First-principles data

| formula | symmetry | system | theory | remark | result |
|---|---|---|---|---|---|
| HfZrCN | P3m1 | (11-20) surface, 6.4 Å film | DFT (r2SCAN) | - | density of states within about 0.2 eV of the Fermi level 0.373 states/eV per atom |
| (110) Nb4Ru5Zn surface | P4/mmm, no. 123 | 6.7 Å thick | r2SCAN+D3(BJ)-ATM | - | density of states within about 0.2 eV of the Fermi level 0.674 states/eV per atom |
| (010) NbFeP surface | Pnma, no. 62 | 7.1 Å thick | DFT (PBEsol) | - | density of states within about 0.2 eV of the Fermi level 0.942 states/eV per atom; spin polarisation near the Fermi level -14.39 %; largest spin moment on one atom 1.436 μB |
| (100) La2NiAl4Ge2 surface | I4/mmm, no. 139 | 8.5 Å thick | HISS+SOC | - | density of states within about 0.2 eV of the Fermi level 0.374 states/eV per atom |
| (110) Mg3Pd2In surface | P4/mmm, no. 123 | 4.4 Å thick | vdW-DF3-opt1 | - | density of states within about 0.2 eV of the Fermi level 0.598 states/eV per atom |
| Fe4Ir | - | (110) thin film, ~9 Å thick ({310} of the parent cubic lattice) | DFT (PBEsol) | - | density of states within about 0.2 eV of the Fermi level 1.151 states/eV per atom; spin polarisation near the Fermi level -13.01 %; largest spin moment on one atom 2.921 μB |
| NbW2 | Cmmm | (100) surface, 8.0 Å film | hybrid DFT (HSE06) | - | density of states within about 0.2 eV of the Fermi level 0.646 states/eV per atom |
| AgCuNiSn | R-3m, no. 166 | - | hybrid DFT (HSE06) | - | density of states within about 0.2 eV of the Fermi level 0.302 states/eV per atom |
| In2AlNAs2 | P3m1, no. 156 | - | HSEsol | - | density of states within about 0.2 eV of the Fermi level 0.078 states/eV per atom |
| (110) FeCoGaSi surface | F-43m, no. 216 | 7.9 Å thick | DFT-LDA | - | density of states within about 0.2 eV of the Fermi level 0.780 states/eV per atom |
| (001) Ir2Rh surface | Immm, no. 71 | 16.2 Å thick | DFT (r2SCAN) | - | density of states within about 0.2 eV of the Fermi level 1.249 states/eV per atom |
| CoPt3 | - | (111) film, about 11 Å thick | DFT (PBEsol) | - | density of states within about 0.2 eV of the Fermi level 1.456 states/eV per atom; spin polarisation near the Fermi level -40.34 %; largest spin moment on one atom 2.047 μB |
| RhPdAs | P4/nmm, no. 129 | - | HISS | - | density of states within about 0.2 eV of the Fermi level 0.118 states/eV per atom |
| (100) Au2Pd3Sn2 surface | C2/m, no. 12 | 9.0 Å thick | r2SCAN+SOC | - | density of states within about 0.2 eV of the Fermi level 0.401 states/eV per atom |
| (010) Ca2PtAu surface | Amm2, no. 38 | 7.8 Å thick | DFT-LDA | - | density of states within about 0.2 eV of the Fermi level 0.426 states/eV per atom |
| (001) Ca4IrCu surface | C2/c, no. 15 | 5.3 Å thick | hybrid DFT (HSE06) | doubtful | density of states within about 0.2 eV of the Fermi level 0.469 states/eV per atom |